With r2SCAN+rVV10 shifted to the HSE06 gap, we obtain for C10H10N2 in #4 an optical absorption edge at 1 μm⁻¹ (direct transitions only) of 3.82 eV, a computed E_onset − Eg of 0.02 eV, an optical absorption edge at 10 μm⁻¹ (direct transitions only) of 3.82 eV, a linear absorption coefficient (direct transitions, 589 nm) of 0.00 per μm and an ideal PCE at 0.5 μm absorber thickness (direct transitions only) of 0.2 %. With r2SCAN shifted to the HSE06 gap, we obtain for Li5La5Si4N12 in P-4b2 an optical absorption edge at 1 μm⁻¹ (direct transitions only) of 3.72 eV, a computed E_onset − Eg of 0.19 eV, an optical absorption edge at 10 μm⁻¹ (direct transitions only) of 4.13 eV, a linear absorption coefficient (direct transitions, 589 nm) of 0.00 per μm and an ideal PCE at 0.5 μm absorber thickness (direct transitions only) of 0.6 %. With r2SCAN shifted to the HSE06 gap, we obtain for Rb2NaTiOF5 in I4mm an optical absorption edge at 1 μm⁻¹ (direct transitions only) of 6.18 eV, a computed E_onset − Eg of 0.11 eV, an optical absorption edge at 10 μm⁻¹ (direct transitions only) of 6.96 eV, a linear absorption coefficient (direct transitions, 589 nm) of 0.00 per μm and an ideal PCE at 0.5 μm absorber thickness (direct transitions only) of 0.0 %. Calculations on barium cobalt bromide (BaCoBr4) in #141 with r2SCAN+U+rVV10 shifted to the HSE06 gap yield an optical absorption edge at 1 μm⁻¹ (direct transitions only) of 4.36 eV, a computed E_onset − Eg of 0.04 eV, an optical absorption edge at 10 μm⁻¹ (direct transitions only) of 4.44 eV, a linear absorption coefficient (direct transitions, 589 nm) of 0.00 per μm and an ideal PCE at 0.5 μm absorber thickness (direct transitions only) of 0.0 %. Calculations on chromic fluoride in #167 with r2SCAN+U shifted to the HSE06 gap yield an optical absorption edge at 1 μm⁻¹ (direct transitions only) of 5.45 eV, a computed E_onset − Eg of 0.14 eV, an optical absorption edge at 10 μm⁻¹ (direct transitions only) of 6.84 eV, a linear absorption coefficient (direct transitions, 589 nm) of 0.00 per μm and an ideal PCE at 0.5 μm absorber thickness (direct transitions only) of 0.0 %. With r2SCAN shifted to the HSE06 gap, we obtain for Cu2GaAlO2(AsO4)2 in #4 an optical absorption edge at 1 μm⁻¹ (direct transitions only) of 4.44 eV, a computed E_onset − Eg of 0.03 eV, an optical absorption edge at 10 μm⁻¹ (direct transitions only) of 4.55 eV, a linear absorption coefficient (direct transitions, 589 nm) of 0.00 per μm and an ideal PCE at 0.5 μm absorber thickness (direct transitions only) of 0.0 %. Calculations on KLaCdBr6 in P-31c with r2SCAN+rVV10 shifted to the HSE06 gap yield an optical absorption edge at 1 μm⁻¹ (direct transitions only) of 4.82 eV, a computed E_onset − Eg of 0.06 eV, an optical absorption edge at 10 μm⁻¹ (direct transitions only) of 5.08 eV, a linear absorption coefficient (direct transitions, 589 nm) of 0.00 per μm and an ideal PCE at 0.5 μm absorber thickness (direct transitions only) of 0.0 %. Calculations on lithium lead magnesium oxide (Li2PbMg3O6) in #12 with r2SCAN shifted to the HSE06 gap yield an optical absorption edge at 1 μm⁻¹ (direct transitions only) of 3.77 eV, a computed E_onset − Eg of 0.23 eV, an optical absorption edge at 10 μm⁻¹ (direct transitions only) of 4.14 eV, a linear absorption coefficient (direct transitions, 589 nm) of 0.00 per μm and an ideal PCE at 0.5 μm absorber thickness (direct transitions only) of 0.3 %. Calculations on barium calcium tungsten oxide in #12 with r2SCAN shifted to the HSE06 gap yield an optical absorption edge at 1 μm⁻¹ (direct transitions only) of 4.73 eV, a computed E_onset − Eg of 0.39 eV, an optical absorption edge at 10 μm⁻¹ (direct transitions only) of 4.88 eV, a linear absorption coefficient (direct transitions, 589 nm) of 0.00 per μm and an ideal PCE at 0.5 μm absorber thickness (direct transitions only) of 0.0 %. Calculations on CsY(NH2)4 in C2/c with r2SCAN shifted to the HSE06 gap yield an optical absorption edge at 1 μm⁻¹ (direct transitions only) of 4.09 eV, a computed E_onset − Eg of 0.15 eV, an optical absorption edge at 10 μm⁻¹ (direct transitions only) of 5.44 eV, a linear absorption coefficient (direct transitions, 589 nm) of 0.00 per μm and an ideal PCE at 0.5 μm absorber thickness (direct transitions only) of 0.0 %. Calculations on potassium thallium silver fluoride (KTlAgF6) in #5 with r2SCAN shifted to the HSE06 gap yield an optical absorption edge at 1 μm⁻¹ (direct transitions only) of 3.09 eV, a computed E_onset − Eg of 0.05 eV, an optical absorption edge at 10 μm⁻¹ (direct transitions only) of 4.91 eV, a linear absorption coefficient (direct transitions, 589 nm) of 0.00 per μm and an ideal PCE at 0.5 μm absorber thickness (direct transitions only) of 1.1 %. With r2SCAN+rVV10 shifted to the HSE06 gap, we obtain for C14H14BrNO in P-1 an optical absorption edge at 1 μm⁻¹ (direct transitions only) of 2.82 eV, a computed E_onset − Eg of 0.09 eV, an optical absorption edge at 10 μm⁻¹ (direct transitions only) of 2.89 eV, a linear absorption coefficient (direct transitions, 589 nm) of 0.00 per μm and an ideal PCE at 0.5 μm absorber thickness (direct transitions only) of 6.5 %. With r2SCAN shifted to the HSE06 gap+SOC, we obtain for FrIF6 in #148 an optical absorption edge at 1 μm⁻¹ (direct transitions only) of 4.82 eV, a computed E_onset − Eg of 0.00 eV, an optical absorption edge at 10 μm⁻¹ (direct transitions only) of 4.82 eV, a linear absorption coefficient (direct transitions, 589 nm) of 0.00 per μm and an ideal PCE at 0.5 μm absorber thickness (direct transitions only) of 0.0 %. Calculations on Tb2GeB2O8 in #60 with r2SCAN shifted to the HSE06 gap (remark: 4f levels left out) yield an optical absorption edge at 1 μm⁻¹ (direct transitions only) of 7.05 eV, a computed E_onset − Eg of 0.32 eV, an optical absorption edge at 10 μm⁻¹ (direct transitions only) of 7.63 eV, a linear absorption coefficient (direct transitions, 589 nm) of 0.00 per μm and an ideal PCE at 0.5 μm absorber thickness (direct transitions only) of 0.0 %. With r2SCAN shifted to the HSE06 gap+SOC, we obtain for BiAl(PO4)2 in C2/m an optical absorption edge at 1 μm⁻¹ (direct transitions only) of 4.61 eV, a computed E_onset − Eg of 0.23 eV, an optical absorption edge at 10 μm⁻¹ (direct transitions only) of 4.79 eV, a linear absorption coefficient (direct transitions, 589 nm) of 0.00 per μm and an ideal PCE at 0.5 μm absorber thickness (direct transitions only) of 0.0 %. Calculations on Zr(AsO4)F in #12 with r2SCAN shifted to the HSE06 gap yield an optical absorption edge at 1 μm⁻¹ (direct transitions only) of 6.61 eV, a computed E_onset − Eg of 0.11 eV, an optical absorption edge at 10 μm⁻¹ (direct transitions only) of 6.86 eV, a linear absorption coefficient (direct transitions, 589 nm) of 0.00 per μm and an ideal PCE at 0.5 μm absorber thickness (direct transitions only) of 0.0 %. With r2SCAN shifted to the HSE06 gap, we obtain for lead tantalum vanadium oxide (PbTa2V2O11) in #166 an optical absorption edge at 1 μm⁻¹ (direct transitions only) of 4.36 eV, a computed E_onset − Eg of 0.22 eV, an optical absorption edge at 10 μm⁻¹ (direct transitions only) of 4.75 eV, a linear absorption coefficient (direct transitions, 589 nm) of 0.00 per μm and an ideal PCE at 0.5 μm absorber thickness (direct transitions only) of 0.0 %. Calculations on magnesium bisulfate in #14 with r2SCAN shifted to the HSE06 gap yield an optical absorption edge at 1 μm⁻¹ (direct transitions only) of 9.38 eV, a computed E_onset − Eg of 1.42 eV, an optical absorption edge at 10 μm⁻¹ (direct transitions only) of 10.07 eV, a linear absorption coefficient (direct transitions, 589 nm) of 0.00 per μm and an ideal PCE at 0.5 μm absorber thickness (direct transitions only) of 0.0 %. Calculations on La2UO6 in Immm with r2SCAN shifted to the HSE06 gap yield an optical absorption edge at 1 μm⁻¹ (direct transitions only) of 3.67 eV, a computed E_onset − Eg of 0.43 eV, an optical absorption edge at 10 μm⁻¹ (direct transitions only) of 3.97 eV, a linear absorption coefficient (direct transitions, 589 nm) of 0.00 per μm and an ideal PCE at 0.5 μm absorber thickness (direct transitions only) of 0.9 %. Calculations on C8H32N4O16P4 in #2 with r2SCAN+rVV10 shifted to the HSE06 gap yield an optical absorption edge at 1 μm⁻¹ (direct transitions only) of 7.92 eV, a computed E_onset − Eg of 0.45 eV, an optical absorption edge at 10 μm⁻¹ (direct transitions only) of 8.81 eV, a linear absorption coefficient (direct transitions, 589 nm) of 0.00 per μm and an ideal PCE at 0.5 μm absorber thickness (direct transitions only) of 0.0 %. Calculations on strontium scandium aluminum oxide (Sr2ScAlO5) in #46 with r2SCAN shifted to the HSE06 gap yield an optical absorption edge at 1 μm⁻¹ (direct transitions only) of 5.48 eV, a computed E_onset − Eg of 0.57 eV, an optical absorption edge at 10 μm⁻¹ (direct transitions only) of 6.47 eV, a linear absorption coefficient (direct transitions, 589 nm) of 0.00 per μm and an ideal PCE at 0.5 μm absorber thickness (direct transitions only) of 0.0 %. With r2SCAN+rVV10 shifted to the HSE06 gap, we obtain for C10H14LiN5O3 in #2 an optical absorption edge at 1 μm⁻¹ (direct transitions only) of 5.09 eV, a computed E_onset − Eg of 0.04 eV, an optical absorption edge at 10 μm⁻¹ (direct transitions only) of 5.59 eV, a linear absorption coefficient (direct transitions, 589 nm) of 0.00 per μm and an ideal PCE at 0.5 μm absorber thickness (direct transitions only) of 0.0 %. With r2SCAN shifted to the HSE06 gap+SOC, we obtain for calcium lead tin chloride (CaPbSn2Cl8) in #2 an optical absorption edge at 1 μm⁻¹ (direct transitions only) of 3.55 eV, a computed E_onset − Eg of 0.01 eV, an optical absorption edge at 10 μm⁻¹ (direct transitions only) of 3.67 eV, a linear absorption coefficient (direct transitions, 589 nm) of 0.00 per μm and an ideal PCE at 0.5 μm absorber thickness (direct transitions only) of 1.1 %. Calculations on magnesium cadmium tungsten oxide (MgCd2WO6) in #14 with r2SCAN shifted to the HSE06 gap yield an optical absorption edge at 1 μm⁻¹ (direct transitions only) of 4.36 eV, a computed E_onset − Eg of 0.32 eV, an optical absorption edge at 10 μm⁻¹ (direct transitions only) of 4.51 eV, a linear absorption coefficient (direct transitions, 589 nm) of 0.00 per μm and an ideal PCE at 0.5 μm absorber thickness (direct transitions only) of 0.0 %. With r2SCAN+rVV10 shifted to the HSE06 gap, we obtain for C11H14N4O9Zn in P-1 an optical absorption edge at 1 μm⁻¹ (direct transitions only) of 4.66 eV, a computed E_onset − Eg of 0.81 eV, an optical absorption edge at 10 μm⁻¹ (direct transitions only) of 4.71 eV, a linear absorption coefficient (direct transitions, 589 nm) of 0.00 per μm and an ideal PCE at 0.5 μm absorber thickness (direct transitions only) of 0.0 %. Calculations on Ga3O3N in #166 with r2SCAN shifted to the HSE06 gap yield an optical absorption edge at 1 μm⁻¹ (direct transitions only) of 4.17 eV, a computed E_onset − Eg of 0.74 eV, an optical absorption edge at 10 μm⁻¹ (direct transitions only) of 5.04 eV, a linear absorption coefficient (direct transitions, 589 nm) of 0.00 per μm and an ideal PCE at 0.5 μm absorber thickness (direct transitions only) of 0.0 %. Calculations on LaTa2O5N in #7 with r2SCAN shifted to the HSE06 gap yield an optical absorption edge at 1 μm⁻¹ (direct transitions only) of 3.75 eV, a computed E_onset − Eg of 0.21 eV, an optical absorption edge at 10 μm⁻¹ (direct transitions only) of 4.16 eV, a linear absorption coefficient (direct transitions, 589 nm) of 0.00 per μm and an ideal PCE at 0.5 μm absorber thickness (direct transitions only) of 0.3 %. Calculations on SiC6N4H8F6 in #65 with r2SCAN+rVV10 shifted to the HSE06 gap yield an optical absorption edge at 1 μm⁻¹ (direct transitions only) of 4.98 eV, a computed E_onset − Eg of 0.46 eV, an optical absorption edge at 10 μm⁻¹ (direct transitions only) of 5.55 eV, a linear absorption coefficient (direct transitions, 589 nm) of 0.00 per μm and an ideal PCE at 0.5 μm absorber thickness (direct transitions only) of 0.0 %. Calculations on C10H16BrN2S4Sb in #2 with r2SCAN+rVV10 shifted to the HSE06 gap yield an optical absorption edge at 1 μm⁻¹ (direct transitions only) of 3.62 eV, a computed E_onset − Eg of 0.08 eV, an optical absorption edge at 10 μm⁻¹ (direct transitions only) of 3.96 eV, a linear absorption coefficient (direct transitions, 589 nm) of 0.00 per μm and an ideal PCE at 0.5 μm absorber thickness (direct transitions only) of 0.8 %. Calculations on FeSiP3O11 in R-3c with r2SCAN+U shifted to the HSE06 gap yield an optical absorption edge at 1 μm⁻¹ (direct transitions only) of 4.45 eV, a computed E_onset − Eg of 0.01 eV, an optical absorption edge at 10 μm⁻¹ (direct transitions only) of 4.49 eV, a linear absorption coefficient (direct transitions, 589 nm) of 0.00 per μm and an ideal PCE at 0.5 μm absorber thickness (direct transitions only) of 0.0 %. Calculations on C8H7NO6 in #11 with r2SCAN+rVV10 shifted to the HSE06 gap yield an optical absorption edge at 1 μm⁻¹ (direct transitions only) of 4.48 eV, a computed E_onset − Eg of 0.24 eV, an optical absorption edge at 10 μm⁻¹ (direct transitions only) of 5.27 eV, a linear absorption coefficient (direct transitions, 589 nm) of 0.00 per μm and an ideal PCE at 0.5 μm absorber thickness (direct transitions only) of 0.0 %. With r2SCAN shifted to the HSE06 gap, we obtain for TlLa(SeO3)2 in #15 an optical absorption edge at 1 μm⁻¹ (direct transitions only) of 4.95 eV, a computed E_onset − Eg of 0.03 eV, an optical absorption edge at 10 μm⁻¹ (direct transitions only) of 5.31 eV, a linear absorption coefficient (direct transitions, 589 nm) of 0.00 per μm and an ideal PCE at 0.5 μm absorber thickness (direct transitions only) of 0.0 %.